[DFT-PBEsol] ordered In0.5Al0.5P0.5Sb0.5 (#115), on the lattice of InAlAsSb: lowest optical phonon at the zone centre (negative if imaginary) = 47.07 cm⁻¹
[DFT-PBE] Te2V2O9 (#43) (remark: doubtful): hole mass (harmonic mean over directions) = 3.043 m_e